Ga1 P1 Pt5 (P4/mmm) was studied in PET-OMAD-S (machine-learned potential), where its V/N equals 15 Å³/atom.
MgCd2SSe2 (Imm2) (-3.6% biaxial strain in the (001) plane, other dimensions held) was studied in PBE, where its mean nearest-neighbour (NN) spacing equals 2.488 Å, its distance from selenium to the closest atom in its first coordination shell equals 2.528 Å and its largest Se–ligand distance in the first coordination shell equals 2.609 Å.
Within PBE+D3(BJ), In1 Na1 O2 (R-3m) (remark: doubtful: the cell is unstable against strain in DFT) is found to have an elastic tensor component C11 of 146.0 GPa, an elastic tensor component C12 of 51.35 GPa, an elastic tensor component C13 of 40.14 GPa, an elastic tensor component C33 of 247.0 GPa and an elastic tensor component C44 of -26.43 GPa.
Fe3 Si1 (Pm-3n) was studied in PBE (remark: doubtful), where its mass per unit volume equals 7.094 g cm⁻³. As measured, Fe3 Si1 (Fm-3m) has a density of 7.191 g/cm³ (single crystal, 293 K).